Calculated properties

Q: What does HSE (25% exact exchange in Si, 33% in Ge) defect energies with mass action give for gallium-doped germanium with a dopant concentration of 10^20.35 cm⁻³, grown at 900 °C under a hydrogen partial pressure of 10^−2.5 bar (remark: in holes, at the solubility limit)?
A: The doping limit in cm⁻³ (log10) is 20.72.